Calculated properties

optB88-vdW predicts that a (001) film of Al4NiSc2Si2 (ca. 9 Å thick, in the ordered crystal's own setting, outermost Sc sites occupied by Hf) has a vacuum work function of 3.9 eV.
WC predicts that the (001) surface of MgRh2Si (Cmcm) (14.0 Å film) has a vacuum work function of 4.1 eV.